First-principles data

LaYO2I2 (Imma) / SevenNet-l3i5+D3(BJ) (machine-learned potential) / volume: 24.9 Å³ per atom